Crystal & Space group & Case & Method & Remark & Result \\
\hline
rhombohedral Sc4RhCu2Ga & R-3m & - & BLYP & - & DOS near E_F (about ±0.2 eV) 0.651 states/eV per atom \\
triclinic Pb3SSe2 & P-1 & neutral lead vacancy defect (site 3 of 4), supercell of 24 atoms & r2SCAN & - & mean outward displacement of first-shell atoms from the defect site 0.066 Å; maximum host-atom displacement Δr_max 0.203 Å \\
InBr2 & Pnna & (001) surface, 10.3 Å film & PET-MAD-S 1.6 (machine-learned potential) & - & specific surface energy 0.06 J/m² \\
orthorhombic MnCr2WO8 & Cmmm & - & PBEsol & not the ground state & v_L (polycrystal) 7.200 km/s; isotropic aggregate V_S 3.832 km/s; Debye temperature from elastic constants 593.3 K \\
cubic ordered Ta2.75Nb0.25Cr & Pm-3m & - & r2SCAN & - & cell volume per atom 16.4 A^3/atom \\
orthorhombic Ti2Cr2GaS8 & Imm2 & neutral gallium-on-chromium antisite, vs. pure elements, 26 atoms/cell & HSE06 & doubtful: it includes the strain energy of another functional's geometry & E_form 1.27 eV \\
triclinic YSc2Hf3C5N & P1 & - & r2SCAN & - & average distance from C to its 6 nearest neighbors 2.355 Å \\
orthorhombic Sc3In5 & Cmmm & substitutional aluminum impurity at the indium site (site 3 of 3), site fraction 1/20 & optPBE-vdW & doubtful: it includes the strain energy of another functional's geometry & substitution energy E_sub 0.04 eV \\
chalcopyrite CuBSe2 & - & substitutional iron impurity at the copper site, site fraction 1/8 & r2SCAN & - & total spin moment per cell 3 Bohr magnetons; largest single-site spin moment (m_max) 2.691 Bohr magnetons \\
tetragonal BaYCuNiO5 & P4mm & - & HSE06 & - & DOS near E_F (about ±0.4 eV) 0.301 states/eV per atom \\
tetragonal V5Mo4Rh(110) & P4/mmm & film 6.4 angstroms in thickness & HSE12 & doubtful: it includes the strain energy of another functional's geometry & specific surface energy 3.14 J/m² \\
monoclinic Y3Sc2AlN6 & C2/m & - & r2SCAN & - & harmonic average of the effective mass of holes over crystal directions 0.408 m_0 \\
cubic Na3AuIn2 & Fd-3m & neutral indium interstitial, supercell of 24 atoms & LDA & - & DOS near E_F (about ±0.4 eV) 0.338 states/eV per atom \\
hexagonal ZrCo3Si2 & P6/mmm & neutral carbon at an interstitial site, vs. pure elements, 36 atoms/cell & SOGGA11 & doubtful: it includes the strain energy of another functional's geometry & E_form 1.34 eV \\
HgTeCl & P-1 & sheet, 2 layers & mBEEF & - & harmonic average of the effective mass of holes over crystal directions 0.276 m_0 \\
MgYPd & - & (001)-oriented film, about 13 Å thick, orientation given in the ordered crystal's axes, with ytterbium in place of the outermost yttrium & r2SCAN & 4f levels left out & computed band gap 0.00 eV \\
tetragonal CaPd2In7 & I4/mmm & neutral calcium-on-palladium antisite, supercell of 30 atoms & r2SCAN+D3(BJ) & - & DOS near E_F (about ±0.4 eV) 0.357 states/eV per atom \\
orthorhombic BaIrPdIn2 & Cmme & - & r2SCAN & - & DOS near E_F (about ±0.4 eV) 0.526 states/eV per atom \\
orthorhombic ordered Hg0.5Zn0.5Se0.5Te0.5(110) & Pmn21 & film 7.7 angstroms in thickness & optPBE-vdW & - & computed smallest direct gap 1.268 eV \\
cubic Ir7Zn & Fm-3m & neutral carbon at an interstitial site, 32-atom cell, Ir-rich growth conditions & SCAN+rVV10 & doubtful: it includes the strain energy of another functional's geometry & E_form 1.43 eV \\
tetragonal SnSi2Ge3 & P-4m2 & substitutional carbon impurity at the germanium site (site 2 of 4), site fraction 1/12 & CAM-B3LYP & - & computed largest eigenvalue gap in the neighborhood of the Fermi level 2.705 eV; computed energy gap between occupied and unoccupied states 2.705 eV \\
tetragonal Mn3Au4(110) & I4/mmm & film 7.0 angstroms in thickness & PBEsol & not the ground state & specific surface energy 1.20 J/m² \\
perovskite YVO3(100) & Pnma & film 8.4 angstroms in thickness & HSE06 & - & total magnetic moment per atom 0.40 μ_B/atom \\
monoclinic Ca3Ga4Al2(010) & C2/m & film 4.4 angstroms in thickness & r2SCAN & - & specific surface energy 0.96 J/m² \\
tetragonal CaPtZnAl2 & I4mm & substitutional gold impurity at the zinc site, site fraction 1/9 & LDA & - & DOS near E_F (about ±0.4 eV) 0.488 states/eV per atom \\
monoclinic YPd4Zn8 & C2/m & substitutional cadmium impurity at the zinc site (12-fold site), site fraction 1/16 & SOGGA & - & DOS near E_F (about ±0.4 eV) 0.444 states/eV per atom \\
PtCu2Al & C2/m & - & PBEsol & - & K_0 180 GPa \\
rhombohedral Ca4MgTe5(11-20) & R-3m & film 4.4 angstroms in thickness & HSEsol & - & computed smallest direct gap 2.850 eV \\
monoclinic Cd2HgSe2Te(010) & Cm & film 8.8 angstroms in thickness & PBEsol & - & E_vac − E_CBM 4.35 eV \\
PdAl2 & Fm-3m & Fe substituting for Al, 1 in 16 & HSE06 & - & DOS near E_F (about ±0.4 eV) 0.347 states/eV per atom; spin polarisation in the vicinity of the Fermi level -1.53 %; total spin moment per cell 3.31 Bohr magnetons; largest single-site spin moment (m_max) 3.395 Bohr magnetons \\
rhombohedral SrCu(11-20) & R-3m & film 4.3 angstroms in thickness & r2SCAN+SOC & doubtful & DOS near E_F (about ±0.2 eV) 0.474 states/eV per atom \\
monoclinic Ba2SiTe4 & P21/m & - & PET-OMat-S (machine-learned potential) & - & cell volume per atom 39.0 A^3/atom \\